The (001) facet of rock-salt PbTe (9.6 Å film) was studied in DFT (PBEsol), where its mean distance to the nearest neighbour equals 3.130 Å, its distance between the film's outermost nuclei equals 6.370 Å and its shortest distance between two atoms equals 3.075 Å.